Simulation summary

HSE06 predicts that a tantalum interstitial defect in Si (silicon) (charge +1, spin 1, about C3v symmetry, nucleus: Ta with 10 Si at 2.44 to 2.81 Å, part of the defect and with the most spin) (remark: transition-metal guests' couplings missed their lab check; the ground state is unsure; sensitive to the k-mesh; much of the isotropic part may be the PAW potential's error; the PAW potential made test molecules' isotropic parts too large; the orbital term is left out, and may be large; the isotropic part lacks core polarization; in a test radical the isotropic part was over 25% off the all-electron value) has a principal ¹⁸¹Ta HFCC (lowest in magnitude) of -75.7 MHz, a principal ¹⁸¹Ta HFCC (second largest in magnitude) of -75.7 MHz and a largest-magnitude principal value of A(¹⁸¹Ta) of -112 MHz.